Calculated properties

We ran B3LYP-D4/C-PCM on the intermediate in the aqueous cleavage of the Si-B bond of SiH2(OH)-BH3⁻ (a cluster model of boron-doped silicon) by water (helped by NH3) (3 further explicit waters, etchant at 1 mol/L, direct path with no adduct; at this point: with the bond whole) and found that its Si-B distance (bond to the leaving group) is 2.404 Å.